DFT results

The Cl–Li complex (Cl_Se–Li_Zn) in cubic zinc(II) selenide (trigonal C_3v center, charge q = 0) was studied in HSE06 at r2SCAN's lattice, where its Li-Cl bond distance at the defect in the 64-site cell with one k-point equals 2.515 Å.